Calculated properties

Q: What does PBEsol+D3 give for Zn3Cd2Se2Te3 (Cm, no. 8)?
A: The calculated energy gap is 0.85 eV.

Q: What does DFT-LDA give for Pb substituting for Tl in RbTlI2 (R3m) (1 in 7) (remark: doubtful: it includes the strain energy of another functional's geometry)?
A: The substitutional energy is 1.68 eV.

When SrAl4O7 (C2/c) is measured, the optical gap is 5.11 eV (powder, doped with 15% Dy3+, combustion synthesis, UV absorption).
Q: What does RS-DDH give for Te substituting for Al (site 1 of 2) in SrAl4O7 (C2/c) (1 in 8)?
A: The calculated widest gap in the density of states around EF is 3.578 eV, the calculated E_LUMO − E_HOMO is 3.578 eV, the total magnetic moment per cell is 1 Bohr magnetons and the maximum local spin moment is 0.518 Bohr magnetons.

Q: What does hybrid DFT (HSE06) give for the (100) surface plane of Pb3SeTe2 (P4/nmm, no. 129) (11.3 Å film)?
A: The electron affinity (EA) is 3.92 eV.

As measured, Ru2Y (P63/mmc) has a = 5.256, c = 8.792 Å (C14).
Task: estimate the DFT (r2SCAN) result for MgZn2-type Ru2Y.
Answer: unit-cell parameter a 5.225 angstrom, lattice parameter c 8.942 angstrom, crystallographic density Dx 9.143 g/cm^3, average nearest-neighbor distance 2.757 angstrom and minimum interatomic distance 2.557 angstrom

Task: estimate the r2SCAN+rVV10 result for Ga2NiIr2Ti3Si (Amm2, no. 38).
Answer: formation energy per atom -0.83 eV/atom

Task: estimate the DFT (r2SCAN) result for a neutral aluminum vacancy (8-fold site) in Al2Cu2Pt (P3m1, no. 156) (30-atom cell, from the pure elements).
Answer: ΔEf 2.12 eV

Q: What does hybrid DFT (HSE06) give for Sr3Mg2Au3Sn (Amm2) (remark: doubtful: it includes the strain energy of another functional's geometry)?
A: The formation energy per atom is -0.62 eV/atom.

Task: estimate the optB88-vdW result for Pt2ZrSe4Te2 (Cm, no. 8) (remark: doubtful: it includes the strain energy of another functional's geometry).
Answer: formation energy per atom -0.60 eV/atom

Task: estimate the TM result for the (100) surface plane of TiHf2N3 (P21/m, no. 11) (10.8 Å film).
Answer: electron work function 3.98 eV

Task: estimate the DFT (PBEsol) result for the (110) surface plane of ZnRhHf2 (P4/mmm, no. 123) (9.3 Å film).
Answer: surface formation energy 1.86 J m-2

Task: estimate the SevenNet-l3i5 (machine-learned potential) result for PdSrF6 (R-3m, no. 166).
Answer: bulk modulus K 50 GPa

Task: estimate the hybrid DFT (HSE06) result for La substituting for Y in YCuP (I41md) (1 in 10).
Answer: density of states within about 0.4 eV of the Fermi energy 0.339 states/eV per atom

Q: What does vdW-DF3-opt1 give for HgCd3S4 (Amm2)?
A: The calculated energy gap is 0.41 eV.

Q: What does BEEF-vdW give for the (010) surface plane of CuMg2 (Fddd, no. 70) (6.7 Å film) (remark: doubtful: it includes the strain energy of another functional's geometry)?
A: The surface formation energy is 1.02 J m-2.

Task: estimate the DFT (PBEsol) result for the (110) surface plane of Pt4Sc5Mg (P4/mmm, no. 123) (9.4 Å film).
Answer: electron work function 3.70 eV

Q: What does hybrid DFT (HSE06) give for RhLaAsF (P4/nmm, no. 129)?
A: The calculated energy gap is 0.00 eV.

Task: estimate the HSE06@PBE result for the (010) surface plane of Bi2AgS3Cl (P21/m, no. 11) (4.0 Å film).
Answer: E_vac − E_VBM 6.09 eV

Q: What does DFT (r2SCAN) give for a neutral magnesium vacancy (next to 10 Mg and 2 Zr) in NiZrMg14 (P-6m2, no. 187) (32-atom cell)?
A: The average displacement of first-nearest-neighbor atoms away from the defect site is -0.107 angstrom and the largest displacement magnitude among host-lattice atoms is 0.829 angstrom.

Task: estimate the MVS result for Ag3AsO4 (P-43n, no. 218) (remark: doubtful: the average over energy may be far from the value at the Fermi level itself, and can even change the other way).
Answer: density of states within about 0.4 eV of the Fermi energy 0.161 states/eV per atom

Task: estimate the r2SCAN+SOC result for a neutral Ca vacancy (next to 1 Ca, 3 La and 12 Zn) in Ca3LaZn8 (P3) (36-atom cell).
Answer: density of states within about 0.4 eV of the Fermi energy 0.466 states/eV per atom

Q: What does hybrid DFT (HSE06) give for the (100) surface of Zn3Sb2 (P-1) (4.2 Å film) (remark: doubtful: it includes the strain energy of another functional's geometry)?
A: The surface formation energy is 0.30 J m-2.

Q: What does TM give for Ga2CuInO4 (C2/m, no. 12)?
A: The density of states within about 0.4 eV of the Fermi energy is 0.119 states/eV per atom.

Q: What does DFT (PBEsol) give for the (10-10) surface of HfPdAs (P-62m) (5.7 Å film)?
A: The electron work function is 3.81 eV.